DFT results

Formula & Space group & System & Method & Remark & Calculated direct band gap [eV] \\
\hline
MgZrN2 & - & (001)-oriented slab, film thickness ca. 11 Å, Miller–Bravais indices {11-20} in the hexagonal parent, Cd substitution at the outermost Mg positions & SCAN+rVV10 & - & 1.722 \\
ordered In0.2Al0.8P0.4As0.6 & Imm2 & - & optB86b-vdW & - & 1.269 \\
Ba2ThCu2Se5 & C2/m & (010)-oriented surface, d_slab = 6.3 Å & GGA-PBEsol & doubtful: the gap is so narrow that the bands may be crossed or inverted & 0.140 \\
YCoSn & Pnma & (100)-oriented surface, d_slab = 3.6 Å & HISS+SOC & - & 0.716 \\
Rb2CdSnCl6 & R-3 & (10-10)-oriented surface, d_slab = 6.6 Å & TASK & - & 3.788 \\
BeZnGe2As4 & I-4 & - & HSE & - & 1.567 \\
Hf2SnS6 & P-31m & ultrathin sheet, 1L & optB88-vdW & - & 1.318 \\
Pt2S3Se & Cm & - & optB88-vdW & - & 0.516 \\